Simulation summary

r2SCAN+rVV10 gives the band of the O-H stretch of OH bonded to Hf (the 2nd highest in wavenumber of 3 such; one mode per cell) at the reacting site after the step O-Hf(C5H5)(OH)2* + H2O → O-Hf(OH)3* + CpH (earlier: HfCp(NMe2)3 binds at O-H and loses NMe2 as HNMe2, then H2O replaces the grafted group's NMe2 with OH, releasing HNMe2 (twice)) on OH-terminated α-cristobalite SiO2(101) with 4.9 single Si-OH groups per nm² (1.6 nm² cell) (remark: the product may have lower forms) a mean length of the stretching bonds of 0.958 Å and a Cartesian force constant between the bond's two atoms (along the bond) of 51.5 eV/Å².